{"formula": "KRh6B4", "sg": "P6/mmm", "xc": "r2SCAN", "net magnetic moment μ [μB per atom]": 0.00}
{"formula": "Ti4GeN2", "sg": "Cmcm", "xc": "r2SCAN with the coupling to phonons", "γ (r2SCAN) [mJ/(mol K²)]": 9.48}
{"formula": "ordered Ga0.25Al0.75P", "sg": "P-43m", "xc": "a thermal average over PBEsol's bands (fitted to HSE06's, with spin-orbit coupling)", "hole conductivity effective mass (HSE06 bands) [m0]": 0.645}
{"formula": "AgPtF6", "sg": "P-1", "xc": "r2SCAN", "density ρ [g/cm^3]": 6.35, "energy relative to competing phases [meV/atom]": -80, "atomization energy per atom [eV per atom]": 3.21}
{"formula": "CrMnSi2", "sg": "P2_1", "xc": "Meep, on r2SCAN", "polarization extinction ratio (PER) of the wire grid at 365 nm [dB]": 28.6, "optical transmission through the wire-grid polarizer (WGP) at 365 nm [%]": 65}
{"formula": "NaCl-type MgSe", "xc": "HSE06", "calculated band gap [eV]": 2.67, "measured": "MgSe (zinc blende, F-43m): band gap 4.05 eV (300 K)"}
{"formula": "pyrophanite (MnTiO3)", "xc": "r2SCAN+U", "G [GPa]": 69, "elastic modulus [GPa]": 183}
{"formula": "Ge2SiS6", "sg": "C2/c", "xc": "Boltzmann equation in r2SCAN+rVV10", "r2SCAN BTE coherent share of κ_lat at 300 K [%]": 11.94, "ratio of maximum to minimum directional lattice thermal conductivity at 300 K from the Boltzmann transport equation with the r2SCAN functional": 1.35, "κ_lat along the lowest-conductivity axis (T = 300 K, BTE, r²SCAN) [W/mK]": 1.63, "average relative linewidth ⟨Γ/ω⟩ at 300 K from the r2SCAN phonon Boltzmann equation [%]": 1.90, "isotropic average of the lattice thermal conductivity tensor at 300 K (Boltzmann transport, r2SCAN meta-GGA) [W/mK]": 1.88}